{"compound": "Au6Pt9B2 (0001)", "space_group": "P31m", "system": "slab: large", "method": "learned potential, on a structure that it relaxed and DFT didn't", "machine-learning force field (MLFF) adsorption energy ΔE_ads of C at a geometry relaxed only with the MLFF [eV]": 4.81, "E_ads of CH3 (MLIP energy and geometry, no DFT relaxation) [eV]": 0.99, "adsorption energy difference (C minus CH3) from a machine-learning interatomic potential at its own optimized geometry without DFT reoptimization [eV]": 3.82}
{"compound": "ScHf5Pd16Si7", "space_group": "P4/mmm", "system": "(100) surface", "method": "learned potential, on a structure that it relaxed and DFT didn't", "machine-learning force field (MLFF) adsorption energy ΔE_ads of C at a geometry relaxed only with the MLFF [eV]": 1.11}